* orthorhombic ordered Mg₀.₇₅Zn₀.₂₅O (Cmmm, no. 65), (001) biaxial strain, ε = -3%: DFT-PBEsol distance from Mg to its farthest first-shell neighbor 2.102 Å, (001) out-of-plane strain 1.812 %